Simulation summary

crystal	symmetry	case	method	remark	result
Li2BiIrO6	R3, No. 146	193Ir Mössbauer resonance	r²SCAN	-	quadrupole splitting (Ir) 0.42 mm/s; field gradient Vzz (Ir) 2.74 ×10²¹ V/m²; field gradient's asymmetry (Ir) 0.00
Sr2Pt3AuSb4	P-4m2	-	r²SCAN	-	field gradient Vzz (Au) -8.30 ×10²¹ V/m²; field gradient's asymmetry (Au) 0.00
Mn5Ir	Cmmm, No. 65	193Ir Mössbauer resonance	r²SCAN	-	quadrupole splitting (Ir) -1.02 mm/s; field gradient Vzz (Ir) -6.61 ×10²¹ V/m²; field gradient's asymmetry (Ir) 0.17
HgZn3(CO3)4	R32, No. 155	-	r²SCAN	-	field gradient Vzz (Hg) -6.61 ×10²¹ V/m²; field gradient's asymmetry (Hg) 0.00; quadrupole coupling size (Hg) 61.9 MHz; highest NQR line (Hg) 30.9 MHz
Ba2Sn3O8	C2/m, No. 12	Al_Sn center, 2a site at x = 0, y = 0, z = 0, growth conditions giving the lowest defect formation energy	r2SCAN with HSE06 band edges	-	formation energy with Fermi level at valence band top (charge 0) 1.80 eV
TlCaMnBr5	C2/c, No. 15	-	r2SCAN + SOC	-	orbital moments (spins along [1 0 0.07], Mn) 0.015 μB; orbital moments (spins along b, Mn) 0.013 μB
Sr2GaNbO6	I4/m, No. 87	W_Nb center	r2SCAN with HSE06 band edges	further charges may be stable	zero phonon line (hole capture at charge 0) 4.05 eV; relaxation energy (hole capture at charge 0) 0.99 eV; mean phonon energy (hole capture at charge 0) 84 meV; lower bound on the Huang Rhys factor (hole capture at charge 0) 11.8; classical barrier to nonradiative capture (hole capture at charge 0) 2.37 eV; emission peak if radiative (hole capture at charge 0) 3.06 eV
CsHgPO4	Pnma, No. 62	-	r²SCAN	-	field gradient Vzz (Hg) -43.3 ×10²¹ V/m²; field gradient's asymmetry (Hg) 0.08
K2PbP4O12	I-4, No. 82	-	r²SCAN	-	rms displacement at 298 K (K, c) 0.137 Å; rms displacement at 298 K (K, perpendicular to c) 0.165 Å; rms displacement at 298 K (Pb, c) 0.113 Å; rms displacement at 298 K (Pb, perpendicular to c) 0.101 Å; rms displacement at 298 K (P, c) 0.098 Å; rms displacement at 298 K (P, perpendicular to c) 0.096 Å
AuIr(SO4)2	C2/m, No. 12	193Ir Mössbauer resonance	r²SCAN	-	quadrupole splitting (Ir) 1.00 mm/s; field gradient Vzz (Ir) 6.48 ×10²¹ V/m²; field gradient's asymmetry (Ir) 0.10
Ba2Ag4AuGa3	P-4m2	197Au Mössbauer spectrum	r²SCAN	-	quadrupole splitting (Au) 1.70 mm/s; field gradient Vzz (Au) 16.0 ×10²¹ V/m²; field gradient's asymmetry (Au) 0.00
Pd(111) coating on TiO2(100) (rutile type)	-	-	r2SCAN+rVV10	this method failed a lab check: a work of adhesion's change between two substrates	work of separation 0.88 J/m²; work of adhesion (at most twice the metal's surface energy) 0.88 J/m²; contact angle 122 degrees
FrUS2	P63/mmc	-	r2SCAN+rVV10	-	magnetic moment 0.75 μB per atom
Sc4Ag3	I4/mmm, No. 139	-	r²SCAN	-	electrons outside the atoms per formula unit 0.36
IrSi64	R-3m, No. 166	193Ir Mössbauer resonance	r²SCAN	-	quadrupole splitting (Ir) 5.41 mm/s; field gradient Vzz (Ir) 35.1 ×10²¹ V/m²; field gradient's asymmetry (Ir) 0.00
Y6Au2N	P21/c, No. 14	197Au Mössbauer resonance	r²SCAN	-	quadrupole splitting (Au) 1.27 mm/s; field gradient Vzz (Au) 11.8 ×10²¹ V/m²; field gradient's asymmetry (Au) 0.34
Ag3NSeO3	R3c	-	r²SCAN	-	rms displacement along one axis at 0 K (Ag) 0.051 Å; rms displacement along one axis at 0 K (N) 0.060 Å; rms displacement along one axis at 0 K (Se) 0.039 Å; rms displacement along one axis at 0 K (O) 0.067 Å
Rb2MgCrF6	I4/mmm, No. 139	-	r2SCAN+U	-	hole mass (in the ab plane) 42 m_e; hole mass (along c) 15 m_e
SrCaSn	Pnma, No. 62	Mn_Ca center, at the defect's most favorable μ limit	r2SCAN with HSE06 band edges	-	formation energy with Fermi level in mid gap 0.55 eV
TlOs(PO4)2	P-3, No. 147	189Os Mössbauer resonance	r²SCAN	-	quadrupole coupling (Os) -2.88 mm/s; field gradient Vzz (Os) -4.05 ×10²¹ V/m²; field gradient's asymmetry (Os) 0.32
LiAu2Br5	P1, No. 1	-	r2SCAN+rVV10 shifted to the HSE06 gap	-	refractive index at 589 nm 2.15
CrGeSe3	R-3	-	r2SCAN + SOC	-	magnetic anisotropy constant -0.0092 MJ/m³; magnetic anisotropy energy -0.0064 meV per magnetic atom
FeF4	P212121	-	r2SCAN + SOC	-	magnetic anisotropy constant 0.23 MJ/m³; magnetic anisotropy energy 0.088 meV per magnetic atom; magnetic anisotropy field 0.76 T; magnetic hardness parameter 0.71; bound on the energy product 115 kJ/m³
La2Co2O5	Pnma	-	r²SCAN	-	Neel temperature 222 K; mean field temperature 335 K; Curie Weiss temperature -242 K; magnon bandwidth 76 meV; fastest magnon speed 14 km/s